DFT results

AgBa4Hf2Nb4O24Rb3Zr2 (space group Cmm2), temperature: 300 / Boltzmann equation in r2SCAN / mean lattice thermal conductivity in r2SCAN at 300 K 3.21 W/(m K) / lattice thermal conductivity in its worst direction at 300 K by the Boltzmann equation in r2SCAN 3.13 W/(m K) / ratio of the best direction's lattice thermal conductivity to the worst's at 300 K by the Boltzmann equation in r2SCAN 1.07 / mean width of the phonons, as a share of their frequency, in r2SCAN at 300 K 3.3 %
3R-copper aluminum oxide, temperature: 300 / Boltzmann equation in r2SCAN+U / mean width of the phonons, as a share of their frequency, at 300 K by the Boltzmann equation in r2SCAN+U 1.87 % / share of the lattice thermal conductivity that is tunnelling between modes at 300 K by the Boltzmann equation in r2SCAN+U 0.28 %
AuGaTi (space group F-43m) / DFT (r2SCAN) / density 9.44 g/cm³ / energy above competing phases 17 meV/atom / cohesive energy 4.12 eV/atom
Bi4Li3MgSn4Y4 (space group Amm2) / r2SCAN+rVV10 / ratio of the second-greatest to the greatest of the three principal plasma energies 0.94 / share of sunlight that a flat surface absorbs 39 % / transmittance of daylight through a film 10 nm thick 29 % / plasmonic quality −ε1/ε2 at 1550 nm 0.66 / reflectance at 1550 nm 78 % / contrast of the reflectance between polarisations at 1550 nm 17 points
Ag5SeTl (space group P4/nmm) / rev-vdW-DF2 / volume 20.6 Å³/atom
NiO5Pd4 (space group Cccm), temperature: 300 / Boltzmann equation in PET-MAD, on a structure that the potential relaxed and DFT didn't / mean lattice thermal conductivity at 300 K by the Boltzmann equation in a learned potential 48.38 W/(m K) / lattice thermal conductivity in its best direction at 300 K by the Boltzmann equation in a learned potential 54.97 W/(m K) / lattice thermal conductivity in its worst direction at 300 K by the Boltzmann equation in a learned potential 40.58 W/(m K) / ratio of the best direction's lattice thermal conductivity to the worst's at 300 K by the Boltzmann equation in a learned potential 1.35 / mean lattice thermal conductivity with one isotope of each element at 300 K by the Boltzmann equation in a learned potential 54.69 W/(m K) / mean width of the phonons, as a share of their frequency, at 300 K by the Boltzmann equation in a learned potential 0.36 %
CaO5Ti2 (space group Pmmn), (001) surface plane / DFT (r2SCAN) / surface energy 0.84 J/m2
AlAs4GaHgSi (space group P222), (010) surface plane / DFT (r2SCAN) / surface energy 0.66 J/m2